DFT results

r²SCAN+rVV10//rev-vdW-DF2 predicts that CH$_{3}$C(O)$_{2}$CC(CH$_{2}$)O(ads) → CH$_{3}$C(O)O(ads) + CH$_{2}$C(C)O(ads) on Rh(211) (remark: the same calculation in rev-vdW-DF2 missed its lab check; the slab's lower magnetic state isn't used) has a barrier height from the adsorbed reactant to the transition state of 0.60 eV.